Q: What does HSE06 give for substitutional rhodium on the gallium site in wurtzite gallium nitride (P63mc, no. 186) (charge 0, spin 1, about C3v symmetry, nucleus: Ga with 4 N at 1.94 to 1.96 Å, 3.15 Å from the atom with the most spin, mean of 3 alike) (remark: the isotropic part lacks core polarization)?
A: The isotropic ⁶⁹Ga hyperfine coupling a is -12.2 MHz and the axial ⁶⁹Ga hyperfine coupling b (A∥ = a + 2b) is 0.60 MHz.